r2SCAN with HSE06 band edges run on Mg₃N₄SiSr in I4₁/a, antisite Sr on the Mg sublattice (Sr(Mg)), 16f position, fractional coordinates 0.03, 0.4, 0.06, synthesis conditions most favouring the defect finished: defect formation energy at mid-gap = 1.47 eV
r2SCAN with HSE06 band edges run on cubic O₃Y₂, La at the Y position (La(Y)), Wyckoff site 8a, (x, y, z) = (0, 0, 0), atomic chemical potentials minimizing the defect formation energy finished: energy of formation for net charge 0 with the electron chemical potential at the VBM = 0.28 eV, energy of formation for net charge -1 with the electron chemical potential at the VBM = 5.57 eV, energy of formation for net charge -2 with the electron chemical potential at the VBM = 11.41 eV